Calculated properties

According to PBEsol+DMFT, NiTl2OsO6 (Fm-3m) (remark: not the ground state) has a largest lasting magnetic moment of any d shell in the paramagnetic regime of 1.863 μ_B and a largest instantaneous d-electron local moment of 1.911 μ_B. At the MS1 level, a MgYAuAg(110) slab (F-43m, cubic) (9.7 Å film) (remark: doubtful) shows a DOS within ~0.2 eV of E_F of 0.682 states/eV per atom. According to GFN1-xTB (tight binding), Ge2Si3 (Cm, monoclinic) has a theoretical max. energy gap near E_F of 0.350 eV and a theoretical HOMO-LUMO energy gap ΔE_HL of 0.350 eV. According to LDA, a 2D form of PtVMoSe6 (Cm, monoclinic) (1 layer) has a theoretical VBM–CBM gap of 0.00 eV. According to mBEEF, an AgInZrTe3(010) slab (P2_1/m, monoclinic) (8.2 Å film) (remark: doubtful: it includes the strain energy of another functional's geometry) has an E_surf of 0.25 J m⁻². According to GGA-PBEsol, a Sc6Ge2PTe3(010) slab (C2/m, monoclinic) (5.9 Å film) has a DOS within ~0.2 eV of E_F of 0.967 states/eV per atom. At the r²SCAN level, Y5S7 (C2/m) shows a DOS within ~0.4 eV of E_F of 0.159 states/eV per atom. According to HSE06, a TiMoSi4(001) slab (C2/m, monoclinic) (14.1 Å film) has a work function Φ of 4.32 eV. According to vdW-DF-cx, La8SiSb5Bi2 (Fmmm, orthorhombic) (middle pair) has a DOS within ~0.4 eV of E_F of 0.455 states/eV per atom. According to LDA, the (010) surface of CsRb4F5 (C2/m) (4.0 Å film) has an electron affinity of 0.33 eV. According to r2SCAN+rVV10, a neutral Nb vacancy in Nb2PtNi (I4/mmm) (36-atom cell) has a DOS within ~0.4 eV of E_F of 0.762 states/eV per atom. According to HSE06, the (11-20) surface of LiBeAs (P63mc) (5.8 Å film) has a theoretical minimum direct band gap of 1.568 eV. According to optB88-vdW, Cr2AsPS8 (Cm, monoclinic) (remark: doubtful: it includes the strain energy of another functional's geometry) has an E_form of -0.53 eV/atom. At the LDA level, a neutral vacancy on the O sublattice (next to 3 Cd and 1 Sn) in CdSnO2 (P1, triclinic) (24-atom cell, from the pure elements) (remark: doubtful: it includes the strain energy of another functional's geometry) shows a formation energy of 3.93 eV. According to WC, a KScTi2O6(001) slab (C2/c, monoclinic) (11.7 Å film) has a VBM depth below vacuum of 5.82 eV. At the HSEsol level, the (010) surface of InGaAl3Sb5 (Imm2) (6.6 Å film) shows a theoretical minimum direct band gap of 0.932 eV. At the r²SCAN level, Ba4TiSn3S12 (I4mm, tetragonal) shows a volume per atom of 27.0 Å³/atom. According to GGA-PBEsol, Au3In2Bi2 (C2/m) has a unit-cell parameter a of 13.96 Å, a lattice constant b of 4.243 Å, a c-axis length of 5.734 Å, a mass density of 12.11 g cm⁻³, a mean NN distance of 2.813 Å and a conventional unit-cell parameter β of 90.30 degrees. According to LDA, CaGa2SnO6 (R-3, rhombohedral) has a single-crystal elastic constant C44 of 40.91 GPa, a maximum zone-centre vibrational frequency of the computational cell of 600.6 cm⁻¹, a Poisson's ratio (Voigt–Reuss–Hill average) of 0.274, a longitudinal acoustic velocity (polycrystalline average) of 6.316 km s⁻¹, a transverse elastic wave velocity in the polycrystal of 3.524 km s⁻¹ and a θ_D from the mean sound velocity of 501.3 K. At the PET-MAD-S 1.6 (machine-learned potential) level, a neutral Nb-on-Ti antisite in TiNb2 (I4/mmm, tetragonal) (27-atom cell, Nb-rich) shows a formation energy of -0.10 eV. At the r2SCAN+rVV10 level, Y2ZnMnO6 (C2/m, monoclinic) shows a theoretical max. energy gap near E_F of 2.514 eV and a theoretical HOMO-LUMO energy gap ΔE_HL of 2.514 eV. According to r2SCAN+SOC, a Ti2WGe2(101) slab (P4/mbm, tetragonal) (12.3 Å film) (remark: doubtful: it includes the strain energy of another functional's geometry) has an E_surf of 2.21 J m⁻². At the GGA-PBEsol level, a TiNi2Cu(110) slab (P4/mmm, tetragonal) (6.4 Å film) shows a theoretical VBM–CBM gap of 0.00 eV. At the r2SCAN+rVV10 level, a neutral Si vacancy (next to 2 Co, 2 Fe and 1 Si) in Y2FeCo3Si4 (P-4m2) (40-atom cell) (remark: doubtful) shows a DOS within ~0.4 eV of E_F of 0.550 states/eV per atom, a spin polarization near the Fermi level of 2.47 %, a net μ_spin per cell of 5.126 μ_B and a highest spin magnetic moment among all atomic sites of 2.720 μ_B. At the r²SCAN level, a neutral P vacancy (next to 4 In) in In4AlP2As3 (Imm2) (30-atom cell, from the pure elements) shows a formation energy of 2.96 eV. According to HSE06, a sheet of Zr3S2Se4 has an electron affinity of 4.95 eV. At the EAM (force field) level, MgZr2Pt (P4mm) shows an incompressibility of 109 GPa. According to PET-OMat-S (machine-learned potential), a Ta4Nb(001) slab (I4/m, tetragonal) (11.5 Å film) has an E_surf of 2.44 J m⁻². According to GGA-PBEsol, P on the O site (site 3 of 4) in dolerophanite (Cu2SO5) (1 in 20) has an energy of substitution of 2.29 eV. At the PET-MAD-S 1.6+D3(BJ) (machine-learned potential) level, GaSF (P3m1, trigonal) shows a volume per atom of 19.1 Å³/atom. According to r2SCAN+D3(BJ), Zr3S2TeSe3 (P1, triclinic) has an average bond length from Te to its 3 closest atoms of 2.904 Å. According to PET-OMAD-S (machine-learned potential), Hf3Ti4CN6 (R3m, rhombohedral) has an E_form of -1.81 eV/atom.